compound; space group; case; method; density of states within about 0.4 eV of the Fermi level [states/eV per atom]
La6Te3SeS2; No. 12; -; vdW-DF; 0.564
TaNb2W5; No. 139; -; HSE06; 0.455
CaMg4Rh; No. 51; Cd_Mg defect (6-fold site), 1/16 substitution; HSE06; 0.436
Ta5Nb3C8; No. 123; Pb_Ta defect (site 2 of 2), 1/10 substitution; r²SCAN+SOC; 0.322